| compound | space group | system | theory | remark | result |
|---|---|---|---|---|---|
| IrPt(100) surface | C2/m | film thickness 13.5 Å | GGA-PBE | - | density of states within about 0.2 eV of the Fermi energy 1.424 states/eV per atom |
| Mn2Fe3(010) surface | Fmmm | film thickness 7.8 Å | GGA-PBEsol | - | density of states within about 0.2 eV of the Fermi energy 1.390 states/eV per atom; spin polarization ratio near the Fermi energy 27.05 %; maximum site-projected spin moment 2.431 μB |
| Ba3Al2Si2(010) surface | Immm | film thickness 12.8 Å | GGA-PBE | - | density of states within about 0.2 eV of the Fermi energy 0.670 states/eV per atom |
| NbC | P63/mmc | - | GGA-PBE | - | density of states within about 0.2 eV of the Fermi energy 0.463 states/eV per atom; average Fermi velocity 5.814 10⁵ m/s |
| PtNiSi2(110) surface | P4mm | film thickness 4.6 Å | GGA-PBEsol | - | density of states within about 0.2 eV of the Fermi energy 0.241 states/eV per atom |
| MnRh | Pm-3m | (110) surface, 12.7 Å film | GGA-PBEsol | - | density of states within about 0.2 eV of the Fermi energy 0.962 states/eV per atom; spin polarization ratio near the Fermi energy 46.10 %; maximum site-projected spin moment 3.640 μB |
| AgCu2AuSn2 | I4mm | (100) surface, 4.2 Å film | GGA-PBE | doubtful | density of states within about 0.2 eV of the Fermi energy 0.460 states/eV per atom |
| Li2MnCoAs2(001) surface | P-4m2 | film thickness 12.5 Å | GGA-PBE | doubtful | density of states within about 0.2 eV of the Fermi energy 0.546 states/eV per atom; spin polarization ratio near the Fermi energy -19.15 %; maximum site-projected spin moment 2.272 μB |
| AuPdSn2(11-20) surface | P-3m1 | film thickness 4.2 Å | r2SCAN+SOC | doubtful | density of states within about 0.2 eV of the Fermi energy 0.361 states/eV per atom |
| In(001) surface | Im-3m | film thickness 17.2 Å | GGA-PBE | - | density of states within about 0.2 eV of the Fermi energy 0.491 states/eV per atom |
| MoPt2-type VPt2(001) surface | - | film thickness 4.2 Å | GGA-PBE | - | density of states within about 0.2 eV of the Fermi energy 1.884 states/eV per atom |
| L12 MgAg3(111) surface | - | film thickness 4.7 Å | GGA-PBEsol | doubtful | density of states within about 0.2 eV of the Fermi energy 0.336 states/eV per atom |